Simulation summary

We ran r²SCAN+rVV10 on Zn-substituted, oxygen-deficient TiO<sub>2</sub> (α-PbO<sub>2</sub> type, 1 Ti replaced and 1 O removed per 8 f.u.) (space group P1, fully optimized lattice, most stable atomic arrangement found) (remark: not checked against measurements; the α-PbO2-type cell's phonons weren't tested) and found that its shortest lattice constant is 4.574 Å, its middle lattice constant is 4.997 Å, its longest lattice constant is 5.489 Å, its volume per formula unit is 31.32 Å³ and its largest displacement from an ideal site is 0.43 Å.
We ran r²SCAN+rVV10 on Cl/Al(110) with 4.4 Cl atoms nm⁻² adsorbed on the originally clean surface (0.90 nm^2 surface supercell) (remark: this method missed its lab check on level shifts) and found that its work function is 5.17 eV and its change in work function from the unmodified surface is 0.99 eV.
We ran DFT-r2SCAN on a Zn atom (bonded to 5 O; 3.71 Å from the defect) at interstitial H (charge -1; as a hydroxyl; nearest metals In at 2.5 Å, In at 2.6 Å, In at 2.6 Å, Ga at 2.9 Å and In at 3.0 Å) in amorphous oxide with a metal composition of In:Ga:Zn = 1:2:1 (remark: such values missed their lab check; a learned potential made the glass; it may ionize in a larger cell; metals trap two of the electrons, and in HSE06 such forms are almost never as stable as charge +1; includes a lasting rearrangement of the glass) and found that its quadrupole coupling C_Q of ⁶⁷Zn is -12.6 MHz and its field-gradient asymmetry η is 0.86.
When the reaction HBr(g) → Br(surface) + 1/2 H2(g) on TiN(100) surface carrying 1.4 adsorbed bromine atoms per nm², with no adsorbates beforehand (0.71 nm^2 surface supercell) is calculated with r²SCAN+rVV10 (remark: not checked against measurements), the mean reaction energy (from zero up to this coverage) is -2.02 eV.
We ran DFT (LDA) on a 4-layer WSe<sub>2</sub> slab with the stacking sequence AbA/BaB/AcA/CaC (site letters run upward through the stack, cations lowercase and anions uppercase) (remark: not checked against measurements; the LDA lacks long-range dispersion) and found that its interlayer binding energy (per interface) is 13.11 meV/Å².
We ran HISS on an interstitial O2 molecule in amorphous In-Ga oxide (In:Ga = 1:1) (at a site beside a void where it rests at charge 0 as a triplet O2 molecule, with O bonded to no metal, and O bonded to no metal, Fermi level at the conduction band minimum, against O2 gas) (remark: a learned potential made the glass; not checked against measurements, and a related check on crystals missed; without dispersion; one site in one model) and found that its formation energy (charge 0) is 0.67 eV and its formation energy (charge -1) is -0.21 eV.
When electron-impact ion-pair formation from gas-phase SiOClBr giving SiOBr⁺ and Cl⁻ is calculated with PBE0-D3(BJ)//ωB97X-D3(BJ) (remark: not checked against measurements), the thermochemical threshold energy at 0 K is 9.85 eV.
We ran DFT-r2SCAN on a freestanding 0.74 nm thick membrane with (111) surface orientation, made of nickel monoaluminide (NiAl) (Pm-3m) (thickness 9 atomic layers, two Al-terminated surfaces, plus an ordered top-side O adlayer, areal density 7.1 at./nm²) and found that its density of states at the Fermi level (per atom of the conductor) is 0.269 states/(eV atom).